Relaxed structures from a DFT study of SiH3SiH2 adsorbed on Si-terminated tetragonal MoSi2(112) precovered with 1.8 C6H6 per nm²

They can include metastable forms and reference structures, such as a clean host or a free molecule. Learned potentials proposed many of the starting structures, and made any amorphous part.

A slab (C18H23Mo32Si82), relaxed in rev-vdW-DF2 with the first 64 atoms held:
155
Lattice="12.8556 0 0 -0.0108 12.8556 0 0 0 25" pbc="T T F"
Si 0.033 0.033 6
Si 6.461 0.033 6
Si 3.244 3.247 6
Si 9.672 3.247 6
Si 0.028 6.461 6
Si 6.456 6.461 6
Si 3.239 9.675 6
Si 9.667 9.675 6
Si 4.03 0.817 6.673
Si 10.458 0.817 6.673
Si 0.814 4.031 6.673
Si 7.242 4.031 6.673
Si 4.025 7.245 6.673
Si 10.453 7.245 6.673
Si 0.808 10.459 6.673
Si 7.236 10.459 6.673
Mo 1.63 1.631 7.321
Mo 8.058 1.631 7.321
Mo 4.841 4.845 7.321
Mo 11.269 4.845 7.321
Mo 1.624 8.059 7.321
Mo 8.052 8.059 7.321
Mo 4.836 11.273 7.321
Mo 11.263 11.273 7.321
Si 5.657 2.445 7.968
Si 12.085 2.445 7.968
Si 2.44 5.659 7.968
Si 8.868 5.659 7.968
Si 5.652 8.873 7.968
Si 12.079 8.873 7.968
Si 2.435 12.087 7.968
Si 8.863 12.087 7.968
Si 0.015 0.015 8.641
Si 6.443 0.015 8.641
Si 3.226 3.229 8.641
Si 9.654 3.229 8.641
Si 0.01 6.443 8.641
Si 6.438 6.443 8.641
Si 3.221 9.657 8.641
Si 9.649 9.657 8.641
Mo 4.042 0.829 9.289
Mo 10.47 0.829 9.289
Mo 0.826 4.043 9.289
Mo 7.253 4.043 9.289
Mo 4.037 7.257 9.289
Mo 10.465 7.257 9.289
Mo 0.82 10.471 9.289
Mo 7.248 10.471 9.289
Si 1.642 1.643 9.937
Si 8.069 1.643 9.937
Si 4.853 4.857 9.937
Si 11.281 4.857 9.937
Si 1.636 8.071 9.937
Si 8.064 8.071 9.937
Si 4.847 11.285 9.937
Si 11.275 11.285 9.937
Si 5.639 2.427 10.609
Si 12.066 2.427 10.609
Si 2.422 5.641 10.609
Si 8.85 5.641 10.609
Si 5.633 8.855 10.609
Si 12.061 8.855 10.609
Si 2.417 12.069 10.609
Si 8.845 12.069 10.609
Mo 0.016 0.027 11.231
Mo 6.447 0.017 11.23
Mo 6.438 6.445 11.23
Mo 3.224 3.227 11.254
Mo 9.658 3.226 11.268
Mo 0.009 6.441 11.255
Mo 3.217 9.649 11.262
Mo 9.646 9.652 11.262
Si 0.799 4.034 11.845
Si 4.025 0.816 11.873
Si 10.447 0.819 11.873
Si 7.241 4.02 11.875
Si 4.016 7.25 11.874
Si 10.45 7.243 11.882
Si 0.816 10.447 11.877
Si 7.243 10.448 11.877
Si 1.654 1.625 12.699
Si 8.072 1.64 12.74
Si 8.059 8.069 12.723
Si 4.854 4.866 12.755
Si 11.255 4.853 12.762
Si 1.628 8.063 12.784
Si 4.85 11.281 12.751
Si 11.282 11.286 12.761
Mo 5.63 2.406 13.128
Mo 8.825 5.635 13.134
Mo 5.625 8.841 13.136
Mo 12.053 8.856 13.134
Mo 2.404 12.058 13.133
Mo 8.83 12.056 13.135
Mo 12.052 2.405 13.164
Mo 2.411 5.621 13.158
Si 0.091 0.082 13.814
Si 6.523 0.086 13.812
Si 0.023 6.49 13.844
Si 6.511 6.52 13.819
Si 3.316 3.207 13.868
Si 9.663 3.258 13.873
Si 3.247 9.688 13.876
Si 9.672 9.696 13.875
Si 0.9 3.871 14.278
Si 4.137 0.573 14.481
Si 10.532 0.596 14.488
Si 7.01 4.114 14.478
Si 4.114 7.068 14.472
Si 10.398 7.231 14.472
Si 7.033 10.537 14.485
Si 0.601 10.563 14.489
C 4.575 0.223 16.437
C 10.989 0.244 16.433
C 6.578 4.528 16.423
C 4.539 6.668 16.416
C 0.244 11.043 16.434
C 6.659 10.993 16.436
C 6.008 0.532 16.638
C 12.418 0.576 16.624
C 5.129 4.259 16.633
C 4.198 5.237 16.636
C 5.98 6.936 16.639
C 6.961 12.428 16.635
C 0.529 12.487 16.616
H 12.689 1.63 16.734
C 6.914 5.949 16.651
C 5.224 10.69 16.68
C 11.671 10.724 16.688
C 4.267 11.641 16.681
C 10.701 11.66 16.686
H 1.569 12.802 16.726
H 6.303 1.576 16.759
H 4.816 3.224 16.79
H 3.146 4.985 16.789
H 7.963 6.212 16.802
Si 10.744 6.976 16.804
H 6.304 7.969 16.779
H 8.004 12.729 16.755
H 9.764 3.889 16.896
H 4.939 9.65 16.851
H 11.415 9.681 16.88
H 3.229 11.352 16.853
H 9.669 11.355 16.87
H 3.908 0.898 17.001
H 10.319 0.919 16.994
H 7.229 3.844 16.993
H 3.883 7.349 16.984
H 7.338 10.331 17.001
H 0.929 10.393 17.005
H 12.164 4.137 17.061
H 12.054 7.581 17.225
Si 10.856 4.727 17.487
H 9.676 7.667 17.611
H 10.759 4.621 18.977

A slab (C18H23Mo32Si82), relaxed in rev-vdW-DF2 with the first 64 atoms held:
155
Lattice="12.8556 0 0 -0.0108 12.8556 0 0 0 25" pbc="T T F"
Si 0.033 0.033 6
Si 6.461 0.033 6
Si 3.244 3.247 6
Si 9.672 3.247 6
Si 0.028 6.461 6
Si 6.456 6.461 6
Si 3.239 9.675 6
Si 9.667 9.675 6
Si 4.03 0.817 6.673
Si 10.458 0.817 6.673
Si 0.814 4.031 6.673
Si 7.242 4.031 6.673
Si 4.025 7.245 6.673
Si 10.453 7.245 6.673
Si 0.808 10.459 6.673
Si 7.236 10.459 6.673
Mo 1.63 1.631 7.321
Mo 8.058 1.631 7.321
Mo 4.841 4.845 7.321
Mo 11.269 4.845 7.321
Mo 1.624 8.059 7.321
Mo 8.052 8.059 7.321
Mo 4.836 11.273 7.321
Mo 11.263 11.273 7.321
Si 5.657 2.445 7.968
Si 12.085 2.445 7.968
Si 2.44 5.659 7.968
Si 8.868 5.659 7.968
Si 5.652 8.873 7.968
Si 12.079 8.873 7.968
Si 2.435 12.087 7.968
Si 8.863 12.087 7.968
Si 0.015 0.015 8.641
Si 6.443 0.015 8.641
Si 3.226 3.229 8.641
Si 9.654 3.229 8.641
Si 0.01 6.443 8.641
Si 6.438 6.443 8.641
Si 3.221 9.657 8.641
Si 9.649 9.657 8.641
Mo 4.042 0.829 9.289
Mo 10.47 0.829 9.289
Mo 0.826 4.043 9.289
Mo 7.253 4.043 9.289
Mo 4.037 7.257 9.289
Mo 10.465 7.257 9.289
Mo 0.82 10.471 9.289
Mo 7.248 10.471 9.289
Si 1.642 1.643 9.937
Si 8.069 1.643 9.937
Si 4.853 4.857 9.937
Si 11.281 4.857 9.937
Si 1.636 8.071 9.937
Si 8.064 8.071 9.937
Si 4.847 11.285 9.937
Si 11.275 11.285 9.937
Si 5.639 2.427 10.609
Si 12.066 2.427 10.609
Si 2.422 5.641 10.609
Si 8.85 5.641 10.609
Si 5.633 8.855 10.609
Si 12.061 8.855 10.609
Si 2.417 12.069 10.609
Si 8.845 12.069 10.609
Mo 0.016 0.027 11.231
Mo 6.446 0.017 11.23
Mo 6.438 6.445 11.231
Mo 3.224 3.227 11.253
Mo 9.658 3.226 11.268
Mo 0.009 6.441 11.255
Mo 3.216 9.649 11.262
Mo 9.646 9.652 11.262
Si 0.799 4.035 11.845
Si 4.025 0.816 11.873
Si 10.447 0.819 11.873
Si 7.241 4.02 11.875
Si 4.015 7.25 11.874
Si 10.449 7.243 11.883
Si 0.816 10.447 11.877
Si 7.243 10.449 11.878
Si 1.654 1.625 12.698
Si 8.071 1.64 12.74
Si 8.059 8.069 12.722
Si 4.853 4.867 12.755
Si 11.254 4.853 12.763
Si 1.628 8.063 12.785
Si 4.85 11.282 12.751
Si 11.282 11.287 12.761
Mo 5.629 2.406 13.128
Mo 8.824 5.635 13.135
Mo 5.625 8.842 13.136
Mo 12.053 8.856 13.134
Mo 2.404 12.058 13.134
Mo 8.83 12.056 13.136
Mo 12.052 2.404 13.164
Mo 2.411 5.621 13.157
Si 0.09 0.082 13.814
Si 6.522 0.088 13.812
Si 0.021 6.49 13.844
Si 6.51 6.522 13.82
Si 3.315 3.207 13.868
Si 9.663 3.258 13.873
Si 3.246 9.689 13.876
Si 9.671 9.697 13.875
Si 0.899 3.871 14.278
Si 4.134 0.576 14.481
Si 10.531 0.596 14.488
Si 7.003 4.118 14.478
Si 4.11 7.073 14.471
Si 10.391 7.239 14.473
Si 7.028 10.541 14.485
Si 0.6 10.563 14.489
C 4.572 0.227 16.437
C 10.985 0.242 16.433
C 6.567 4.532 16.422
C 4.53 6.673 16.416
C 0.241 11.042 16.434
C 6.656 10.998 16.437
C 6.006 0.537 16.637
C 12.414 0.575 16.626
C 5.117 4.263 16.63
C 4.188 5.242 16.634
C 5.972 6.94 16.641
C 6.958 12.434 16.635
C 0.525 12.486 16.619
H 12.683 1.629 16.736
C 6.904 5.953 16.652
C 5.221 10.695 16.683
C 11.668 10.722 16.686
C 4.265 11.646 16.684
C 10.697 11.657 16.683
H 1.565 12.802 16.731
H 6.3 1.582 16.757
H 4.803 3.229 16.786
H 3.135 4.991 16.786
H 7.954 6.214 16.805
Si 10.733 6.977 16.805
H 6.295 7.973 16.783
H 8.001 12.734 16.754
H 9.719 3.902 16.946
H 4.937 9.655 16.857
H 11.412 9.679 16.876
H 3.226 11.357 16.858
H 9.665 11.352 16.866
H 3.905 0.903 17
H 10.314 0.916 16.993
H 7.216 3.846 16.994
H 12.125 4.124 17.04
H 3.874 7.355 16.982
H 7.336 10.336 17.003
H 0.926 10.392 17.005
H 12.045 7.576 17.228
Si 10.837 4.731 17.499
H 9.667 7.673 17.611
H 10.782 4.638 18.991

A slab (C18H23Mo32Si82), relaxed in rev-vdW-DF2 with the first 64 atoms held:
155
Lattice="12.8556 0 0 -0.0108 12.8556 0 0 0 25" pbc="T T F"
Si 0.033 0.033 6
Si 6.461 0.033 6
Si 3.244 3.247 6
Si 9.672 3.247 6
Si 0.028 6.461 6
Si 6.456 6.461 6
Si 3.239 9.675 6
Si 9.667 9.675 6
Si 4.03 0.817 6.673
Si 10.458 0.817 6.673
Si 0.814 4.031 6.673
Si 7.242 4.031 6.673
Si 4.025 7.245 6.673
Si 10.453 7.245 6.673
Si 0.808 10.459 6.673
Si 7.236 10.459 6.673
Mo 1.63 1.631 7.321
Mo 8.058 1.631 7.321
Mo 4.841 4.845 7.321
Mo 11.269 4.845 7.321
Mo 1.624 8.059 7.321
Mo 8.052 8.059 7.321
Mo 4.836 11.273 7.321
Mo 11.263 11.273 7.321
Si 5.657 2.445 7.968
Si 12.085 2.445 7.968
Si 2.44 5.659 7.968
Si 8.868 5.659 7.968
Si 5.652 8.873 7.968
Si 12.079 8.873 7.968
Si 2.435 12.087 7.968
Si 8.863 12.087 7.968
Si 0.015 0.015 8.641
Si 6.443 0.015 8.641
Si 3.226 3.229 8.641
Si 9.654 3.229 8.641
Si 0.01 6.443 8.641
Si 6.438 6.443 8.641
Si 3.221 9.657 8.641
Si 9.649 9.657 8.641
Mo 4.042 0.829 9.289
Mo 10.47 0.829 9.289
Mo 0.826 4.043 9.289
Mo 7.253 4.043 9.289
Mo 4.037 7.257 9.289
Mo 10.465 7.257 9.289
Mo 0.82 10.471 9.289
Mo 7.248 10.471 9.289
Si 1.642 1.643 9.937
Si 8.069 1.643 9.937
Si 4.853 4.857 9.937
Si 11.281 4.857 9.937
Si 1.636 8.071 9.937
Si 8.064 8.071 9.937
Si 4.847 11.285 9.937
Si 11.275 11.285 9.937
Si 5.639 2.427 10.609
Si 12.066 2.427 10.609
Si 2.422 5.641 10.609
Si 8.85 5.641 10.609
Si 5.633 8.855 10.609
Si 12.061 8.855 10.609
Si 2.417 12.069 10.609
Si 8.845 12.069 10.609
Mo 0.015 0.028 11.232
Mo 6.447 0.018 11.23
Mo 6.438 6.446 11.23
Mo 3.223 3.227 11.254
Mo 9.658 3.225 11.271
Mo 0.009 6.44 11.251
Mo 3.217 9.65 11.261
Mo 9.646 9.652 11.261
Si 0.798 4.034 11.849
Si 4.026 0.818 11.873
Si 10.445 0.821 11.875
Si 7.241 4.02 11.876
Si 4.016 7.249 11.873
Si 10.449 7.244 11.88
Si 0.816 10.448 11.875
Si 7.242 10.448 11.877
Si 1.654 1.627 12.7
Si 8.074 1.641 12.745
Si 8.059 8.072 12.727
Si 4.848 11.282 12.749
Si 4.853 4.867 12.754
Si 11.253 4.854 12.76
Si 1.629 8.064 12.784
Si 11.285 11.284 12.759
Mo 5.629 2.408 13.129
Mo 8.823 5.639 13.133
Mo 5.622 8.843 13.136
Mo 12.056 8.856 13.13
Mo 2.405 12.059 13.133
Mo 8.83 12.053 13.135
Mo 12.051 2.405 13.173
Mo 2.41 5.622 13.154
Si 0.096 0.076 13.816
Si 6.522 0.087 13.811
Si 0.025 6.489 13.833
Si 6.505 6.526 13.819
Si 3.316 3.21 13.869
Si 9.667 3.265 13.88
Si 3.243 9.686 13.877
Si 9.673 9.694 13.874
Si 0.902 3.87 14.287
Si 4.136 0.577 14.481
Si 10.553 0.553 14.488
Si 6.999 4.128 14.48
Si 4.098 7.082 14.471
Si 10.407 7.244 14.463
Si 0.63 10.539 14.489
Si 7.023 10.541 14.484
C 4.573 0.232 16.437
C 10.99 0.193 16.436
C 6.574 4.554 16.425
C 4.521 6.681 16.414
C 0.27 11.021 16.434
C 6.65 10.996 16.436
C 6.009 0.537 16.636
C 12.412 0.544 16.637
C 5.126 4.276 16.635
C 4.189 5.248 16.634
C 6.901 5.979 16.648
C 5.96 6.958 16.637
H 0.919 7.883 16.564
C 6.958 12.43 16.635
C 0.535 12.468 16.622
C 5.214 10.698 16.682
C 11.702 10.68 16.684
C 10.718 11.603 16.68
C 4.261 11.652 16.684
H 1.571 12.796 16.735
H 6.306 1.581 16.755
H 12.668 1.601 16.754
H 4.819 3.24 16.794
H 3.138 4.991 16.787
H 7.948 6.245 16.803
Si 10.714 6.875 16.786
H 6.276 7.994 16.775
H 8.002 12.726 16.753
H 11.452 9.632 16.863
H 4.926 9.659 16.857
H 9.688 11.285 16.857
H 3.222 11.367 16.86
H 3.909 0.912 16.999
H 10.306 0.855 16.995
H 7.23 3.877 16.999
H 3.858 7.359 16.979
H 7.327 10.331 17.002
H 0.965 10.381 17.003
H 10.233 5.491 17.12
H 0.726 5.611 17.372
Si 0.12 6.978 17.453
H 9.893 7.816 17.628
H 0.265 7.471 18.86

A slab (C18H23Mo32Si82), relaxed in rev-vdW-DF2 with the first 64 atoms held:
155
Lattice="12.8556 0 0 -0.0108 12.8556 0 0 0 25" pbc="T T F"
Si 0.033 0.033 6
Si 6.461 0.033 6
Si 3.244 3.247 6
Si 9.672 3.247 6
Si 0.028 6.461 6
Si 6.456 6.461 6
Si 3.239 9.675 6
Si 9.667 9.675 6
Si 4.03 0.817 6.673
Si 10.458 0.817 6.673
Si 0.814 4.031 6.673
Si 7.242 4.031 6.673
Si 4.025 7.245 6.673
Si 10.453 7.245 6.673
Si 0.808 10.459 6.673
Si 7.236 10.459 6.673
Mo 1.63 1.631 7.321
Mo 8.058 1.631 7.321
Mo 4.841 4.845 7.321
Mo 11.269 4.845 7.321
Mo 1.624 8.059 7.321
Mo 8.052 8.059 7.321
Mo 4.836 11.273 7.321
Mo 11.263 11.273 7.321
Si 5.657 2.445 7.968
Si 12.085 2.445 7.968
Si 2.44 5.659 7.968
Si 8.868 5.659 7.968
Si 5.652 8.873 7.968
Si 12.079 8.873 7.968
Si 2.435 12.087 7.968
Si 8.863 12.087 7.968
Si 0.015 0.015 8.641
Si 6.443 0.015 8.641
Si 3.226 3.229 8.641
Si 9.654 3.229 8.641
Si 0.01 6.443 8.641
Si 6.438 6.443 8.641
Si 3.221 9.657 8.641
Si 9.649 9.657 8.641
Mo 4.042 0.829 9.289
Mo 10.47 0.829 9.289
Mo 0.826 4.043 9.289
Mo 7.253 4.043 9.289
Mo 4.037 7.257 9.289
Mo 10.465 7.257 9.289
Mo 0.82 10.471 9.289
Mo 7.248 10.471 9.289
Si 1.642 1.643 9.937
Si 8.069 1.643 9.937
Si 4.853 4.857 9.937
Si 11.281 4.857 9.937
Si 1.636 8.071 9.937
Si 8.064 8.071 9.937
Si 4.847 11.285 9.937
Si 11.275 11.285 9.937
Si 5.639 2.427 10.609
Si 12.066 2.427 10.609
Si 2.422 5.641 10.609
Si 8.85 5.641 10.609
Si 5.633 8.855 10.609
Si 12.061 8.855 10.609
Si 2.417 12.069 10.609
Si 8.845 12.069 10.609
Mo 0.017 0.027 11.232
Mo 6.447 0.018 11.23
Mo 6.439 6.445 11.23
Mo 3.224 3.227 11.254
Mo 9.659 3.225 11.271
Mo 0.009 6.44 11.251
Mo 3.217 9.649 11.262
Mo 9.646 9.652 11.261
Si 0.799 4.032 11.848
Si 4.026 0.818 11.873
Si 10.446 0.821 11.876
Si 7.242 4.02 11.876
Si 4.016 7.249 11.873
Si 10.449 7.243 11.88
Si 0.817 10.448 11.875
Si 7.243 10.448 11.877
Si 1.655 1.626 12.701
Si 8.075 1.641 12.746
Si 8.06 8.07 12.727
Si 4.851 11.28 12.749
Si 4.854 4.866 12.754
Si 11.254 4.853 12.76
Si 1.631 8.064 12.783
Si 11.286 11.284 12.759
Mo 5.63 2.407 13.13
Mo 8.825 5.638 13.133
Mo 5.624 8.841 13.136
Mo 12.056 8.856 13.131
Mo 2.408 12.057 13.133
Mo 8.831 12.052 13.135
Mo 12.052 2.403 13.173
Mo 2.41 5.622 13.154
Si 0.101 0.072 13.815
Si 6.526 0.085 13.811
Si 0.025 6.489 13.832
Si 6.508 6.523 13.82
Si 3.317 3.21 13.869
Si 9.67 3.264 13.88
Si 3.246 9.684 13.878
Si 9.675 9.693 13.874
Si 0.902 3.87 14.287
Si 10.562 0.543 14.49
Si 4.143 0.569 14.482
Si 7.003 4.124 14.48
Si 4.102 7.076 14.472
Si 10.41 7.241 14.464
Si 0.642 10.532 14.488
Si 7.032 10.535 14.483
C 4.588 0.223 16.438
C 11.006 0.184 16.438
C 6.58 4.547 16.425
C 4.527 6.674 16.415
C 0.289 11.015 16.433
C 6.666 10.989 16.435
C 6.024 0.529 16.633
C 12.429 0.537 16.634
C 5.132 4.269 16.637
C 4.196 5.241 16.637
C 6.907 5.971 16.648
C 5.966 6.951 16.637
H 0.926 7.875 16.589
C 6.973 12.423 16.632
C 0.553 12.462 16.618
H 6.321 1.574 16.749
H 12.684 1.594 16.748
C 5.231 10.69 16.685
C 11.722 10.673 16.689
C 4.277 11.644 16.688
C 10.737 11.594 16.685
H 8.018 12.719 16.746
H 1.589 12.792 16.727
H 4.826 3.233 16.798
H 3.144 4.984 16.791
H 7.954 6.237 16.803
Si 10.713 6.883 16.79
H 6.284 7.987 16.776
H 11.475 9.625 16.871
H 4.944 9.652 16.862
H 9.708 11.276 16.865
H 3.239 11.358 16.866
H 10.324 0.846 16.998
H 3.926 0.903 17.002
H 7.237 3.869 16.997
H 3.866 7.353 16.982
H 7.346 10.325 16.998
H 0.987 10.376 17
H 10.215 5.508 17.136
H 0.712 5.587 17.347
Si 0.119 6.957 17.458
H 9.905 7.841 17.624
H 0.269 7.417 18.876
